Calculated properties

Task: estimate the r2SCAN with a full core hole result for an O atom (neighbours Zn at 1.95 Å (which has 4 O), Zn at 2.00 Å (5 O), In at 2.08 Å (5 O), Zn at 2.39 Å (5 O)) in amorphous 3:1:2 indium-gallium-zinc oxide (defect-free, quenched sample 1, 1 eV broadening, energy scale calibrated to ZnO's measured peak) (remark: such values missed their lab check; a learned potential made the glass).
Answer: O K-edge XANES onset energy at σ = 0.25 Mb 531.33 eV, center of mass of the O K-edge XAS spectrum between 528 and 548 eV 538.46 eV, O K-edge XAS peak position (1st of 3 peaks) 535.1 eV, energy of the 2nd of 3 peaks in the O K-edge XANES 537.4 eV and photon energy at the 3rd of 3 O K-edge absorption maxima 541.5 eV

Task: estimate the ωB97X-D3(BJ) result for gaseous MoMeF3⁻ (quartet, anion of: trifluoro(methyl)molybdenum).
Answer: stockholder (Hirshfeld) charge on Mo 0.52 e, Hirshfeld charge of the methyl ligand -0.31 e, Hirshfeld q_min(F) -0.41 e, highest q_Hirshfeld among the F atoms -0.40 e, Mo Hirshfeld spin population 2.61 and Hirshfeld-partitioned spin population of the methyl fragment 0.09

Task: estimate the RPBE + a wind-force scattering model result for the jump of one solute Ir atom into a neighboring Ru vacancy in Ru (space group P63/mmc) (2.7 Å jump with fractional vector 1, 1, 0) (remark: the same calculation in r2SCAN missed its lab check; its sign is often wrong in transition metals).
Answer: electron-wind coefficient K = Z*_wind ρ for current along the jump (negative for a push along the electron flow) 54 μΩ-cm

Task: estimate the r2SCAN+rVV10 result for benzaldehyde adsorbed on bare monoclinic WO3(001) (coverage 0.92 per nm², intact).
Answer: net atoms-in-molecules (Bader) charge on the adsorbate 0.09 e and vacuum level shift upon adsorption -1.59 eV

Q: What does DFT (LDA) give for La-doped wurtzite Ga0.75Sc0.25N with La on 4.17% of cation sites (stress-free, one quasi-random Ga34Sc12La2N48 cell, single domain) (remark: not checked against measurements)?
A: The piezoelectric modulus e33 is 1.76 C m⁻², the piezoelectric modulus e31 is -0.57 C m⁻², the piezoelectric modulus e15 is -0.35 C m⁻² and the thin-film piezoelectric stress constant e31,f (clamped) is -1.44 C m⁻².

Q: What does DFT-PBEsol give for a random distribution of nitrogen vacancies in W2N (space group #141) (12.0 per 100 lattice sites, or 36% of the N sites)?
A: The N(E_F) is 0.53 states/(eV atom).

Q: What does ωB97M-V//ωB97X-D3(BJ) give for the gas-phase dissociation ZnCl(hmds) → ZnCl + hmds (hmds: bis(trimethylsilyl)amido) (remark: not checked against measurements)?
A: The dissociation energy at 0 K is 3.94 eV.

Task: estimate the PBEsol ΔSCF on r2SCAN+rVV10 geometries result for an N atom (in C2H9N2Si; bonded to H, N and Si) of the adsorbed product of the step O-SiMe2(NMe2)* + N2H4 → O-SiMe2(NHNH2)* + HNMe2 (earlier: SiMe2(NMe2)2 binds at O-H and loses NMe2 as HNMe2) on hydroxylated α-cristobalite SiO2(101) (single silanols, 4.9 OH/nm²) (coverage 0.61 per nm²) (remark: not checked against measurements; the product may have lower forms).
Answer: N 1s binding energy shift relative to N bonded to 2 H and N in gas-phase N2H4 -0.94 eV